According to SevenNet-l3i5 (machine-learned potential), Nb₄B₂SnP (space group P-6m2, No. 187) has a shear modulus (Hill average) of 66.40 GPa, a Young's modulus (Hill average) of 174.1 GPa, an elastic constant C11 of 213.8 GPa, an elastic constant C12 of 89.02 GPa, an elastic constant C13 of 134.2 GPa and an elastic constant C33 of 276.9 GPa.
At the GGA-PBEsol level, LaSi₂NbO₈ (space group I-4m2, No. 119) shows a shear modulus (Hill average) of 67.73 GPa, a Young's modulus (Hill average) of 181.2 GPa, an elastic constant C11 of 337.2 GPa, an elastic constant C12 of 52.31 GPa and an elastic constant C13 of 123.6 GPa.